* gas-phase dissociative ionization e⁻ + Ru(PMe3) → Ru⁺ + PMe3 + 2 e⁻: CCSD(T)//ωB97X-D3(BJ) (remark: not checked against measurements; a large triples correction; an atom's spin-orbit lowering may be too small) thermochemical threshold energy at 0 K 8.83 eV
* the gas-phase ion-pair formation e⁻ + SnCl4(OMe2) → SnCl4⁻ + Me2O⁺ + e⁻: B2GP-PLYP-D3(BJ)//ωB97X-D3(BJ) (remark: not checked against measurements) thermochemical threshold energy at 0 K 7.78 eV
* gas-phase ion-pair formation e⁻ + SnMe3(NHtBu) → SnMe2(NHtBu)⁺ + CH3⁻ + e⁻: r2SCAN-D4//ωB97X-D3(BJ) (remark: not checked against measurements) thermochemical threshold energy at 0 K 8.68 eV
* gas-phase dissociative electron attachment e⁻ + AlCl2(dmae) → AlCl2⁻ + dmae, dmae: 2-dimethylaminoethoxo: B2GP-PLYP-D3(BJ)//ωB97X-D3(BJ) (remark: not checked against measurements) thermochemical threshold energy at 0 K 4.02 eV
* gas-phase SiF2⁺ production via e⁻ + SiF2(NH3) → SiF2⁺ + NH3 + 2e⁻: PBE0-D3(BJ)//ωB97X-D3(BJ) (remark: not checked against measurements) thermochemical threshold energy at 0 K 11.34 eV
* Cl⁻ production by DEA to gas-phase IrCl2Br with IrClBr as the neutral fragment: r2SCAN-D4//ωB97X-D3(BJ) (remark: not checked against measurements) thermochemical threshold energy at 0 K -0.79 eV
* Cl⁺ fragment ion production via e⁻ + SnFCl → SnF + Cl⁺ + 2e⁻ in the gas phase: ωB97M-V//ωB97X-D3(BJ) (remark: not checked against measurements) thermochemical threshold energy at 0 K 17.02 eV
* gas-phase dissociative ionization e⁻ + Ir(acac)(cod) → Ir(cod) + acac⁺ (rearranged) + 2 e⁻, acac: acetylacetonato, cod: 1,5-cyclooctadiene: B2GP-PLYP-D3(BJ)//ωB97X-D3(BJ) (remark: not checked against measurements) thermochemical threshold energy at 0 K 13.65 eV